{"compound": "RbTlMgCl4", "space_group": "P2_1/m", "method": "r2SCAN+rVV10", "electron m* at 5° relative to the a axis [m_e]": 0.57, "electron effective mass along the b axis [m_e]": 0.58, "electron effective mass in a direction tilted 5 degrees from the perpendicular to the ab plane [m_e]": 3.7}
{"compound": "YBiBr6", "space_group": "C2", "method": "r2SCAN+rVV10", "electron effective mass along an axis tilted 2 degrees from [101] [m_e]": 1.2, "electron effective mass along the b axis [m_e]": 3.2, "electron effective mass along an axis tilted 5 degrees from [10−1] [m_e]": 5.0}